Simulation summary

## CoAl (space group Pm-3m), sheared along [001] on (110) with all other stress components relaxed to a constant 2 GPa hydrostatic tension, stress and strain in excess of their hydrostatic values
DFT-r2SCAN results
remark: run without spin, though a magnetic state lies lower at the highest stress
d(Co–Al) of the most stretched bond at shear strain γ = 0%: 2.450 Å
d(Co–Al) of the most stretched bond at shear strain γ = 1.4%: 2.467 Å
d(Co–Al) of the most stretched bond at shear strain γ = 3.5%: 2.494 Å
d(Co–Al) of the most stretched bond at shear strain γ = 7%: 2.543 Å
d(Co–Al) of the most stretched bond at shear strain γ = 10.5%: 2.597 Å
d(Co–Al) of the most stretched bond at shear strain γ = 14%: 2.655 Å